DFT results

Calculations on In2TeSe (P-6m2, no. 187) with AMSET without the carriers' screening of phonons (r²SCAN's bands fitted to HSE06's, with spin-orbit coupling) yield an AMSET electron drift mobility at T = 600 K of 255 cm²/Vs, an AMSET power factor at 600 K and optimal electron doping of 4.8 μW/(cm K²), a Seebeck coefficient calculated with AMSET at 600 K and an electron concentration of 10¹⁹ cm⁻³ of -136 μV K⁻¹, a maximum figure of merit zT under electron doping at 600 K using an assumed lattice thermal conductivity of 0.25, a second-best-axis μn at 600 K computed with AMSET of 224 cm²/Vs and an electron POP scattering rate at 600 K (undoped crystal) of 45.4 per ps.